Relaxed structures from a DFT study of N at the Σ19 (116)[1-10] symmetric tilt grain boundary in bcc W

They can include metastable forms and reference structures, such as a clean host or a free molecule. Learned potentials proposed many of the starting structures, and made any amorphous part.

A slab (NW100), relaxed in r2SCAN with the first 14 atoms held:
101
Lattice="4.4816 6.9066 0 -4.4816 6.9066 0 0 0 38.1" pbc="T T F"
W -1.12 4.645 16.934
W -1.12 11.553 16.934
W 1.121 2.416 17.765
W 1.121 9.322 17.765
W 1.121 5.009 18.332
W -1.12 7.203 18.313
W 3.362 7.202 18.313
W 1.121 11.916 18.332
W -1.12 4.734 19.692
W -1.12 11.641 19.692
W -3.361 7.05 19.906
W 1.121 7.05 19.906
W -1.12 2.185 20.44
W -1.12 9.092 20.44
W 1.122 2 6.498
W 1.122 8.907 6.498
W -1.119 7.115 6.91
W 3.363 7.115 6.91
W 1.122 4.577 7.413
W 1.122 11.484 7.413
W -1.119 2.519 7.84
W -1.119 9.426 7.84
W -3.36 7.199 8.335
W 1.122 7.199 8.335
W -1.119 5.053 8.823
W -1.119 11.96 8.823
W 1.122 2.88 9.389
W 1.122 9.786 9.389
W -1.119 7.6 9.91
W 3.363 7.6 9.91
W -3.36 5.412 10.435
W 1.122 5.412 10.435
W -1.119 3.236 10.913
W -1.119 10.142 10.913
W -3.36 7.95 11.431
W 1.122 7.95 11.431
W -1.119 5.772 11.944
W 3.362 5.772 11.944
W 1.122 3.584 12.451
W 1.122 10.491 12.451
W -1.119 8.314 12.996
W 3.362 8.314 12.996
W -3.36 6.132 13.49
W 1.122 6.132 13.49
W -1.119 3.935 13.971
W -1.119 10.841 13.971
W 1.121 1.765 14.535
W 1.121 8.671 14.535
W -1.119 6.505 15.028
W 3.362 6.505 15.028
W 1.121 4.282 15.476
W 1.122 11.188 15.476
W -1.119 2.116 16.132
W -1.119 9.022 16.132
W -3.36 6.905 16.576
W 1.121 6.904 16.576
W 1.12 4.362 21.09
W 1.121 11.269 21.09
W -1.121 6.617 21.526
W 3.36 6.615 21.525
W 1.119 1.859 22.009
W 1.119 8.765 22.01
W -1.122 4.021 22.603
W -1.122 10.925 22.605
W -3.364 6.231 23.064
W 1.119 6.231 23.064
W -1.123 8.409 23.584
W 3.359 8.41 23.584
W 1.12 3.68 24.112
W 1.116 10.587 24.112
W -1.124 5.864 24.607
W 3.358 5.866 24.608
W -3.362 8.049 25.11
W 1.114 8.05 25.11
W -1.124 3.314 25.644
W -1.124 10.228 25.656
W -3.365 5.504 26.157
W 1.116 5.504 26.157
W -1.125 7.691 26.669
W 3.357 7.681 26.668
W 1.12 2.972 27.183
W 1.111 9.878 27.183
W -1.125 5.15 27.662
W -1.125 12.049 27.682
W -3.372 7.332 28.187
W 1.121 7.332 28.187
W -1.126 2.609 28.698
W -1.126 9.501 28.74
W 1.117 4.787 29.276
W 1.113 11.694 29.276
W -1.126 6.887 29.738
W 3.356 6.96 29.756
W 1.125 2.229 30.243
W 1.104 9.136 30.243
W -1.126 4.296 30.671
W -1.126 11.302 30.806
W -3.307 6.824 31.176
W 1.054 6.824 31.176
W -1.126 1.762 31.585
W -1.126 8.657 31.715
N -1.13 10.402 32.45

A slab (NW100), relaxed in r2SCAN with the first 14 atoms held:
101
Lattice="4.4816 6.9066 0 -4.4816 6.9066 0 0 0 38.1" pbc="T T F"
W -1.12 4.645 16.934
W -1.12 11.553 16.934
W 1.121 2.416 17.765
W 1.121 9.322 17.765
W 1.121 5.009 18.332
W -1.12 7.203 18.313
W 3.362 7.202 18.313
W 1.121 11.916 18.332
W -1.12 4.734 19.692
W -1.12 11.641 19.692
W -3.361 7.05 19.906
W 1.121 7.05 19.906
W -1.12 2.185 20.44
W -1.12 9.092 20.44
N 0.134 10.28 6.167
W 1.203 8.668 6.358
W 1.071 2.083 6.493
W 3.425 7.1 6.917
W -1.03 6.909 6.968
W 1.074 4.583 7.413
W 0.979 11.516 7.356
W -1.1 9.406 7.706
W -1.145 2.53 7.82
W -3.338 7.246 8.341
W 1.118 7.164 8.376
W -1.128 5.059 8.837
W -1.141 11.973 8.853
W 1.121 2.887 9.394
W 1.116 9.773 9.37
W -1.125 7.609 9.918
W 3.373 7.614 9.903
W -3.369 5.416 10.418
W 1.114 5.412 10.445
W -1.131 3.238 10.909
W -1.122 10.134 10.889
W -3.362 7.958 11.429
W 1.116 7.955 11.435
W -1.126 5.776 11.945
W 3.359 5.774 11.947
W 1.116 10.493 12.445
W 1.118 3.583 12.455
W -1.121 8.318 12.996
W 3.361 8.317 12.991
W -3.363 6.134 13.486
W 1.12 6.137 13.49
W -1.123 3.936 13.972
W -1.12 10.842 13.966
W 1.12 1.766 14.534
W 1.12 8.674 14.534
W -1.122 6.505 15.029
W 3.36 6.506 15.029
W 1.12 4.283 15.478
W 1.12 11.19 15.474
W -1.121 2.118 16.129
W -1.121 9.025 16.131
W -3.361 6.904 16.575
W 1.12 6.905 16.576
W 1.122 4.363 21.091
W 1.123 11.27 21.09
W -1.118 6.618 21.527
W 3.364 6.617 21.527
W 1.123 1.859 22.009
W 1.123 8.766 22.009
W -1.117 4.021 22.605
W -1.117 10.927 22.605
W -3.358 6.232 23.066
W 1.124 6.232 23.066
W -1.116 8.411 23.585
W 3.365 8.411 23.585
W 1.125 3.682 24.114
W 1.125 10.589 24.114
W -1.115 5.869 24.608
W 3.366 5.869 24.608
W -3.356 8.053 25.11
W 1.126 8.053 25.11
W -1.115 3.323 25.651
W -1.115 10.229 25.651
W -3.355 5.508 26.157
W 1.127 5.508 26.157
W -1.114 7.686 26.673
W 3.368 7.686 26.673
W 1.127 2.974 27.184
W 1.127 9.88 27.184
W -1.114 5.15 27.666
W -1.114 12.057 27.666
W -3.354 7.337 28.192
W 1.128 7.337 28.192
W -1.113 2.617 28.714
W -1.113 9.524 28.715
W 1.128 4.793 29.278
W 1.128 11.699 29.278
W -1.112 6.938 29.767
W 3.369 6.938 29.767
W 1.129 2.262 30.26
W 1.129 9.169 30.26
W -1.113 4.318 30.687
W -1.113 11.225 30.687
W -3.353 6.861 31.194
W 1.129 6.861 31.194
W -1.112 1.738 31.604
W -1.112 8.645 31.604

A slab (NW99), relaxed in r2SCAN with the first 14 atoms held:
100
Lattice="4.4816 6.9066 0 -4.4816 6.9066 0 0 0 38.1" pbc="T T F"
W -1.12 4.645 16.934
W -1.12 11.553 16.934
W 1.121 2.416 17.765
W 1.121 9.322 17.765
W 1.121 5.009 18.332
W -1.12 7.203 18.313
W 3.362 7.202 18.313
W 1.121 11.916 18.332
W -1.12 4.734 19.692
W -1.12 11.641 19.692
W -3.361 7.05 19.906
W 1.121 7.05 19.906
W -1.12 2.185 20.44
W -1.12 9.092 20.44
W 1.121 2 6.496
W 1.121 8.906 6.496
W -1.119 7.115 6.908
W 3.362 7.115 6.908
W 1.122 4.577 7.412
W 1.122 11.483 7.412
W -1.119 2.519 7.839
W -1.119 9.426 7.839
W -3.36 7.199 8.334
W 1.121 7.199 8.334
W -1.119 5.053 8.821
W -1.119 11.96 8.821
W 1.121 2.88 9.388
W 1.121 9.786 9.388
W -1.119 7.6 9.909
W 3.362 7.6 9.909
W -3.36 5.412 10.434
W 1.121 5.412 10.434
W -1.119 3.236 10.912
W -1.119 10.142 10.912
W -3.36 7.95 11.43
W 1.121 7.95 11.43
W -1.119 5.771 11.943
W 3.362 5.771 11.943
W 1.121 3.584 12.45
W 1.121 10.49 12.45
W -1.119 8.314 12.995
W 3.362 8.314 12.995
W -3.36 6.132 13.49
W 1.121 6.132 13.49
W -1.12 3.935 13.97
W -1.12 10.841 13.97
W 1.121 1.765 14.534
W 1.121 8.671 14.534
W -1.12 6.504 15.027
W 3.362 6.504 15.027
W 1.121 4.282 15.475
W 1.121 11.188 15.475
W -1.12 2.115 16.132
W -1.12 9.022 16.132
W -3.36 6.905 16.576
W 1.121 6.904 16.576
W 1.121 4.358 21.092
W 1.121 11.264 21.092
W -1.12 6.612 21.53
W 3.362 6.611 21.528
W 1.121 1.854 22.014
W 1.121 8.76 22.014
W -1.12 4.014 22.602
W -1.12 10.921 22.602
W -3.36 6.223 23.063
W 1.121 6.223 23.063
W -1.12 8.4 23.588
W 3.362 8.402 23.587
W 1.119 3.674 24.114
W 1.123 10.581 24.114
W -1.12 5.854 24.614
W 3.362 5.861 24.611
W -3.363 8.038 25.119
W 1.123 8.038 25.119
W -1.12 3.31 25.642
W -1.12 10.221 25.63
W -3.355 5.498 26.16
W 1.115 5.498 26.16
W -1.12 7.665 26.68
W 3.362 7.677 26.69
W 1.104 2.941 27.175
W 1.138 9.847 27.175
W -1.12 5.15 27.722
W -1.12 12.052 27.668
W -3.356 7.325 28.233
W 1.116 7.325 28.233
W -1.12 9.519 28.592
W -1.12 2.609 28.723
W 1.117 4.739 29.228
W 1.125 11.646 29.228
W 3.362 6.963 29.778
W -1.12 7.011 29.885
W 1.166 2.163 30.326
W 1.075 9.069 30.326
N -1.12 9.152 30.689
W -1.12 11.254 30.661
W -1.12 4.492 30.763
W -3.471 6.308 31.151
W 1.231 6.308 31.151
W -1.12 1.926 31.565
